| crystal | space group | case | method | volume [Å³ per atom] |
|---|---|---|---|---|
| orthorhombic GeSi$_3$O$_8$ | Immm | at 2 GPa | PBEsol | 8.2 |